Relaxed structures from a DFT study of these cases:
- the etch step (*Ge)2(*GeH)GeF + F2(g) → (*Ge)2GeF2 + *GeHF (F2 breaking the Ge-Ge dimer bond) on Ge(100)-(2×1), with one H on each dimer atom
- the etch step F2(g) → 2 F (together on a further Ge), with the surface's Ge-Ge parted (the first reaction of F2 near the Ge-Ge dimer bond of (*Ge)2(*GeH)GeF) on Ge(100)-(2×1), with one H on each dimer atom

They can include metastable forms, forms that only their symmetry keeps from distorting, and reference structures, such as a clean host or a free molecule. Many lattices were held, and may come from another functional. Learned potentials proposed many of the starting structures, and made any amorphous part.

A slab (3 F, 56 Ge and 23 H atoms), relaxed in r2SCAN+rVV10 with the first 32 atoms held:
82
Lattice="11.3135 0 0 0 11.3135 0 0 0 27.5" pbc="T T F"
H 3.677 0.849 6.007
H 9.331 0.846 6
H 4.808 1.98 6.007
H 10.467 1.982 6
H 0.846 3.674 6
H 6.505 3.677 6.007
H 1.982 4.811 6
H 7.637 4.808 6.007
H 3.674 6.503 6
H 9.334 6.505 6.007
H 4.811 7.639 6
H 10.465 7.637 6.007
H 0.849 9.334 6.007
H 6.503 9.331 6
H 1.98 10.465 6.007
H 7.639 10.467 6
Ge 2.828 0 6.937
Ge 8.485 0 6.937
Ge 0 2.828 6.937
Ge 5.657 2.828 6.937
Ge 2.828 5.657 6.937
Ge 8.485 5.657 6.937
Ge 0 8.485 6.937
Ge 5.657 8.485 6.937
Ge 1.414 1.414 8.352
Ge 7.071 1.414 8.352
Ge 4.243 4.243 8.352
Ge 9.899 4.243 8.352
Ge 1.414 7.071 8.352
Ge 7.071 7.071 8.352
Ge 4.243 9.899 8.352
Ge 9.899 9.899 8.352
Ge 11.289 0.024 9.763
Ge 8.506 2.807 9.767
Ge 2.808 2.85 9.765
Ge 0.02 5.635 9.762
Ge 5.632 5.681 9.763
Ge 2.849 8.465 9.766
Ge 8.464 8.506 9.766
Ge 5.679 11.293 9.762
Ge 4.245 1.415 11.096
Ge 7.067 4.245 11.095
Ge 9.899 7.069 11.097
Ge 1.412 9.902 11.094
Ge 9.899 1.414 11.266
Ge 1.412 4.243 11.26
Ge 4.242 7.071 11.265
Ge 7.07 9.902 11.259
Ge 2.828 0.001 12.462
Ge 5.658 2.831 12.469
Ge 8.481 5.655 12.467
Ge 0.001 8.484 12.463
Ge 0.003 2.83 12.73
Ge 2.819 5.66 12.726
Ge 5.653 8.494 12.725
Ge 8.483 11.31 12.731
Ge 1.495 1.332 14.022
Ge 6.99 1.492 14.03
Ge 4.289 4.149 14.024
Ge 9.82 4.322 14.025
Ge 7.164 7.023 14.023
Ge 1.332 7.154 14.027
Ge 9.983 9.817 14.023
Ge 4.158 9.983 14.024
Ge 6.202 5.111 15.219
Ge 5.124 0.529 15.294
Ge 3.349 2.287 15.304
Ge 7.975 3.339 15.298
Ge 10.787 6.182 15.292
Ge 9.03 7.959 15.301
Ge 2.3 9.015 15.292
Ge 0.531 10.782 15.286
H 5.507 0.142 16.741
H 2.963 2.683 16.745
H 11.164 5.789 16.736
H 8.644 8.342 16.746
H 2.69 8.641 16.737
H 0.149 11.164 16.734
H 8.325 2.988 16.752
F 5.752 5.561 16.866
F 2.742 6.233 18.118
F 1.545 6.114 18.895

A slab (3 F, 56 Ge and 23 H atoms), relaxed in r2SCAN+rVV10 with the first 32 atoms held:
82
Lattice="11.3135 0 0 0 11.3135 0 0 0 27.5" pbc="T T F"
H 3.677 0.849 6.007
H 9.331 0.846 6
H 4.808 1.98 6.007
H 10.467 1.982 6
H 0.846 3.674 6
H 6.505 3.677 6.007
H 1.982 4.811 6
H 7.637 4.808 6.007
H 3.674 6.503 6
H 9.334 6.505 6.007
H 4.811 7.639 6
H 10.465 7.637 6.007
H 0.849 9.334 6.007
H 6.503 9.331 6
H 1.98 10.465 6.007
H 7.639 10.467 6
Ge 2.828 0 6.937
Ge 8.485 0 6.937
Ge 0 2.828 6.937
Ge 5.657 2.828 6.937
Ge 2.828 5.657 6.937
Ge 8.485 5.657 6.937
Ge 0 8.485 6.937
Ge 5.657 8.485 6.937
Ge 1.414 1.414 8.352
Ge 7.071 1.414 8.352
Ge 4.243 4.243 8.352
Ge 9.899 4.243 8.352
Ge 1.414 7.071 8.352
Ge 7.071 7.071 8.352
Ge 4.243 9.899 8.352
Ge 9.899 9.899 8.352
Ge 11.26 0.04 9.777
Ge 8.511 2.808 9.763
Ge 2.803 2.854 9.768
Ge 0.047 5.615 9.758
Ge 5.625 5.686 9.767
Ge 2.862 8.447 9.756
Ge 8.454 8.531 9.773
Ge 5.674 11.294 9.757
Ge 4.246 1.417 11.096
Ge 7.067 4.245 11.089
Ge 9.894 7.007 11.108
Ge 1.474 9.917 11.104
Ge 9.906 1.453 11.297
Ge 1.422 4.242 11.286
Ge 4.238 7.078 11.281
Ge 7.051 9.907 11.273
Ge 11.093 8.711 12.308
Ge 2.837 0.038 12.504
Ge 5.676 2.818 12.459
Ge 8.441 5.654 12.502
Ge 8.455 0.029 12.708
Ge 2.824 5.667 12.735
Ge 5.615 8.521 12.743
Ge 0.001 2.874 12.781
Ge 4.309 4.132 13.998
Ge 7.115 7.037 14.032
Ge 1.488 1.367 14.052
Ge 6.956 1.472 14.05
Ge 9.792 4.35 14.063
Ge 9.943 9.877 14.084
Ge 4.099 9.961 14.066
Ge 1.693 6.423 14.838
F 1.477 4.502 14.988
Ge 6.191 5.096 15.231
Ge 5.083 0.517 15.31
Ge 3.348 2.323 15.313
Ge 7.957 3.323 15.293
Ge 8.961 7.998 15.312
Ge 2.236 8.938 15.313
Ge 0.556 10.788 15.28
Ge 10.634 6.173 15.475
F 3.002 6.207 16.041
H 5.522 0.132 16.74
H 8.316 2.978 16.747
H 8.519 8.493 16.706
H 0.078 11.187 16.696
H 2.99 2.72 16.754
H 2.703 8.977 16.795
F 5.845 5.502 16.904
H 10.648 5.672 16.938

A slab (3 F, 56 Ge and 23 H atoms), relaxed in r2SCAN+rVV10 with the first 32 atoms held:
82
Lattice="11.3135 0 0 0 11.3135 0 0 0 27.5" pbc="T T F"
H 3.677 0.849 6.007
H 9.331 0.846 6
H 4.808 1.98 6.007
H 10.467 1.982 6
H 0.846 3.674 6
H 6.505 3.677 6.007
H 1.982 4.811 6
H 7.637 4.808 6.007
H 3.674 6.503 6
H 9.334 6.505 6.007
H 4.811 7.639 6
H 10.465 7.637 6.007
H 0.849 9.334 6.007
H 6.503 9.331 6
H 1.98 10.465 6.007
H 7.639 10.467 6
Ge 2.828 0 6.937
Ge 8.485 0 6.937
Ge 0 2.828 6.937
Ge 5.657 2.828 6.937
Ge 2.828 5.657 6.937
Ge 8.485 5.657 6.937
Ge 0 8.485 6.937
Ge 5.657 8.485 6.937
Ge 1.414 1.414 8.352
Ge 7.071 1.414 8.352
Ge 4.243 4.243 8.352
Ge 9.899 4.243 8.352
Ge 1.414 7.071 8.352
Ge 7.071 7.071 8.352
Ge 4.243 9.899 8.352
Ge 9.899 9.899 8.352
Ge 11.294 0.02 9.759
Ge 2.824 2.848 9.761
Ge 8.509 2.804 9.767
Ge 0.004 5.642 9.76
Ge 5.628 5.686 9.767
Ge 2.854 8.46 9.768
Ge 8.466 8.49 9.761
Ge 5.671 11.309 9.76
Ge 4.264 1.44 11.129
Ge 7.068 4.246 11.094
Ge 9.874 7.049 11.129
Ge 1.414 9.899 11.092
Ge 1.427 4.257 11.215
Ge 7.058 9.888 11.216
Ge 9.905 1.41 11.26
Ge 4.244 7.072 11.282
Ge 2.834 0.006 12.456
Ge 5.695 2.862 12.522
Ge 8.452 5.618 12.522
Ge 11.31 8.478 12.456
Ge 0.05 2.836 12.673
Ge 2.799 5.651 12.717
Ge 5.665 8.517 12.719
Ge 8.481 11.265 12.674
Ge 1.496 1.335 14.006
Ge 6.997 1.403 13.996
Ge 4.251 4.133 14.043
Ge 9.91 4.316 13.996
Ge 7.183 7.064 14.043
Ge 1.334 7.168 14.022
Ge 9.982 9.817 14.004
Ge 4.146 9.982 14.021
Ge 5.121 0.508 15.302
Ge 3.344 2.264 15.319
Ge 8.428 2.885 15.284
Ge 5.515 5.8 15.312
Ge 10.807 6.19 15.301
F 4.245 7.071 15.306
Ge 9.054 7.97 15.317
Ge 2.282 9.034 15.29
Ge 0.516 10.8 15.263
F 7.248 4.067 15.943
H 9.036 2.276 16.562
H 5.523 0.127 16.743
H 11.185 5.786 16.742
H 0.097 11.215 16.692
H 2.957 2.653 16.761
H 8.662 8.359 16.758
H 2.615 8.701 16.756
F 5.602 5.711 17.045
